Calculated properties

According to HSE06 hybrid DFT, Na₂₁CaZr₁₂O₃₇N (Pm) has a ΔE_f of -2.6 eV atom⁻¹.
At the r2SCAN meta-GGA level, Au2InSn2Si3 (P-3m1) shows a ΔE_f of 0.0 eV atom⁻¹.